Q: What does ωB97X-D3(BJ) give for gaseous GeS⁺ (doublet, cation of: germanium monosulfide)?
A: The Hirshfeld charge on Ge is 0.81 e, the Hirshfeld charge on S is 0.19 e, the Hirshfeld spin population on the Ge atom is 0.11 and the Hirshfeld spin population on the S atom is 0.89.

Task: estimate the ωB97X-D3(BJ) result for gaseous GeMe2I2 (name: diiododimethylgermane).
Answer: Hirshfeld charge on Ge 0.33 e, Hirshfeld charge on each CH3 ligand -0.05 e and Hirshfeld atomic charge of each I -0.12 e

Q: What does ωB97X-D3(BJ) give for gaseous GeCl2⁻ (doublet, anion of: germanium dichloride)?
A: The Hirshfeld charge on Ge is -0.21 e, the Hirshfeld atomic charge of each Cl is -0.39 e, the Hirshfeld spin population on the Ge atom is 0.86 and the Hirshfeld spin density on each chlorine atom is 0.07.

Q: What does ωB97X-D3(BJ) give for gaseous GeMe(OMe) (name: methoxo(methyl)germanium)?
A: The Hirshfeld charge on Ge is 0.32 e, the methyl ligand charge (Hirshfeld) is -0.12 e and the Hirshfeld charge of the OMe group is -0.20 e.

Q: What does ωB97X-D3(BJ) give for gaseous GeCl2(OH2) (name: aquadichlorogermanium)?
A: The Hirshfeld charge on Ge is 0.30 e, the Hirshfeld atomic charge of each Cl is -0.24 e and the Hirshfeld charge on the aqua ligand is 0.18 e.

Task: estimate the ωB97X-D3(BJ) result for gaseous GeH(OH)2⁻ (singlet, anion of: hydridodihydroxogermanium).
Answer: Hirshfeld charge on Ge -0.12 e, Hirshfeld partial charge on the terminal hydrogen bound to the central germanium -0.18 e and net Hirshfeld charge per coordinated OH group -0.35 e

Task: estimate the ωB97X-D3(BJ) result for gaseous Ge(OMe)4⁺ (doublet, cation of: tetramethoxygermane).
Answer: Hirshfeld charge on Ge 0.72 e, minimum Hirshfeld charge of any OMe ligand -0.03 e, most positive Hirshfeld (stockholder) charge on a coordinated methoxy group 0.39 e, Hirshfeld spin population on the Ge atom 0.01, lowest single-ligand methoxide spin population (Hirshfeld analysis) 0.01 and maximum spin population on one MeO ligand (Hirshfeld) 0.95

Task: estimate the ωB97X-D3(BJ) result for gaseous GeI⁺ (singlet, cation of: iodogermylidyne radical).
Answer: Hirshfeld charge on Ge 0.73 e and Hirshfeld charge on I 0.27 e

Q: What does ωB97X-D3(BJ) give for gaseous GeFBr3⁺ (doublet, cation of: tribromofluorogermane)?
A: The Hirshfeld charge on Ge is 0.52 e, the Hirshfeld charge on F is -0.15 e, the algebraically smallest Hirshfeld charge of an individual bromine atom is 0.13 e, the highest Hirshfeld charge on any Br atom is 0.25 e, the Hirshfeld spin population on the Ge atom is 0.01 and the Hirshfeld spin population on the F atom is 0.00.

Q: What does ωB97X-D3(BJ) give for gaseous GeF4(PH3) (name: tetrafluoro(phosphine)germanium)?
A: The Hirshfeld charge on Ge is 0.61 e, the Hirshfeld atomic charge of each F is -0.22 e and the Hirshfeld charge on PH3 is 0.29 e.

Q: What does ωB97X-D3(BJ) give for gaseous GeOBr (name: bromooxogermanium)?
A: The Hirshfeld charge on Ge is 0.45 e, the Hirshfeld charge on O is -0.36 e, the Hirshfeld charge on Br is -0.09 e, the Hirshfeld spin population on the Ge atom is 0.38, the Hirshfeld spin population on the O atom is 0.40 and the Hirshfeld spin population on the Br atom is 0.22.

Task: estimate the ωB97X-D3(BJ) result for gaseous GeH3(NMe2) (name: (dimethylamino)germane).
Answer: Hirshfeld charge on Ge 0.33 e, lowest Hirshfeld charge q(H) of any H atom bonded only to the central Ge -0.08 e, maximum partial charge (Hirshfeld) of any monatomic H ligand on the central Ge -0.06 e and sum of Hirshfeld atomic charges in the dimethylamido ligand -0.13 e

Task: estimate the ωB97X-D3(BJ) result for gaseous GeMe3(SiH3) (name: trimethyl(silyl)germane).
Answer: Hirshfeld charge on Ge 0.30 e, Hirshfeld charge on each CH3 ligand -0.08 e and silyl Hirshfeld charge -0.05 e

Q: What does ωB97X-D3(BJ) give for gaseous GeMe3⁻ (singlet, anion of: trimethylgermanium)?
A: The Hirshfeld charge on Ge is -0.15 e and the Hirshfeld charge on each CH3 ligand is -0.28 e.

Task: estimate the ωB97X-D3(BJ) result for gaseous GeMe3(NHtBu) (name: (tert-butylamino)trimethylgermane).
Answer: Hirshfeld charge on Ge 0.43 e, Hirshfeld charge on each CH3 ligand -0.10 e and Hirshfeld charge on the tert-butylamido ligand -0.14 e

Q: What does ωB97X-D3(BJ) give for gaseous GeH3(NMe2)⁺ (doublet, cation of: (dimethylamino)germane)?
A: The Hirshfeld charge on Ge is 0.47 e, the charge from Hirshfeld population analysis on each terminal H bound to the central Ge is -0.01 e, the sum of Hirshfeld atomic charges in the dimethylamido ligand is 0.55 e, the Hirshfeld spin population on the Ge atom is 0.03, the Hirshfeld spin on each terminal H bound directly to the central Ge is 0.01 and the Hirshfeld spin density on the NMe2 ligand is 0.95.

Q: What does ωB97X-D3(BJ) give for gaseous GeMe3(SiCl3) (name: trimethyl(trichlorosilyl)germane)?
A: The Hirshfeld charge on Ge is 0.30 e, the Hirshfeld charge on each CH3 ligand is -0.07 e and the Hirshfeld charge on the trichlorosilyl ligand is -0.11 e.

Q: What does ωB97X-D3(BJ) give for gaseous GeMe2(NMe2)⁺ (singlet, cation of: (dimethylamido)dimethylgermanium)?
A: The Hirshfeld charge on Ge is 0.66 e, the Hirshfeld charge on each CH3 ligand is 0.09 e and the sum of Hirshfeld atomic charges in the dimethylamido ligand is 0.17 e.

Q: What does ωB97X-D3(BJ) give for gaseous GeMe(NH2)3⁺ (doublet, cation of: triamino(methyl)germane)?
A: The Hirshfeld charge on Ge is 0.61 e, the methyl ligand charge (Hirshfeld) is 0.07 e, the Hirshfeld charge of the most electron-rich amido ligand is -0.01 e, the most positive Hirshfeld partial charge on a single amido (NH₂) ligand is 0.17 e, the Hirshfeld spin population on the Ge atom is 0.01 and the Hirshfeld spin population on the methyl ligand is 0.00.

Q: What does ωB97X-D3(BJ) give for gaseous Ge(dmamp)2 (name: bis(1-dimethylamino-2-methyl-2-propoxo)germanium)?
A: The Hirshfeld charge on Ge is 0.21 e, the least positive Hirshfeld charge on one 1-dimethylamino-2-methyl-2-propoxo ligand is -0.13 e and the most positive Hirshfeld charge on one 1-dimethylamino-2-methyl-2-propoxo ligand is -0.09 e.

Q: What does ωB97X-D3(BJ) give for gaseous GeFCl2⁻ (singlet, anion of: dichlorofluorogermyl radical)?
A: The Hirshfeld charge on Ge is 0.09 e, the Hirshfeld charge on F is -0.34 e and the Hirshfeld atomic charge of each Cl is -0.38 e.

Q: What does ωB97X-D3(BJ) give for gaseous GeMe2(vinyl)⁻ (singlet, anion of: dimethyl(vinyl)germanium)?
A: The Hirshfeld charge on Ge is -0.12 e, the Hirshfeld charge on each CH3 ligand is -0.26 e and the net Hirshfeld charge of the vinyl fragment is -0.35 e.

Q: What does ωB97X-D3(BJ) give for gaseous GeF4(SMe2)⁺ (doublet, in loosely held pieces, cation of: (dimethyl sulfide)tetrafluorogermanium)?
A: The Hirshfeld charge on Ge is 0.79 e, the algebraically smallest Hirshfeld charge of an individual fluorine atom is -0.20 e, the highest Hirshfeld charge on any F atom is -0.18 e, the Hirshfeld spin population on the Ge atom is 0.00, the lowest Hirshfeld spin population among the fluorine atoms is 0.00 and the highest F Hirshfeld spin population is 0.01.

Q: What does ωB97X-D3(BJ) give for gaseous GeH3(SMe) (name: (methanethiolato)germane)?
A: The Hirshfeld charge on Ge is 0.27 e, the charge from Hirshfeld population analysis on each terminal H bound to the central Ge is -0.05 e and the Hirshfeld charge on the methanethiolato ligand is -0.10 e.